First-principles data

Task: estimate the r²SCAN result for Co2Pd3Pt3 (space group Fmmm, No. 69).
Answer: net moment 0.82 μB per atom

Q: What does r2SCAN+rVV10 give for Ni2PdO4 (space group Cmmm, No. 65) (remark: not the ground state)?
A: The net moment is 0.57 μB per atom.